Compound  Space group  Method  Optimally tuned αSR [%]  Mean-square spread of the Wannier orbital chosen for optimal tuning [Å²]
BeCd4Te5  Imm2  an optimally tuned hybrid (PBE-based)  34.1  3.54
1T-GeI2  -  an optimally tuned hybrid (PBE-based)  30.1  3.83
InK2NaO3  Cmme  an optimally tuned hybrid (PBE-based)  26.2  1.18
Cs2O3Sn2  I2_13  an optimally tuned hybrid (PBE-based)  43.0  1.95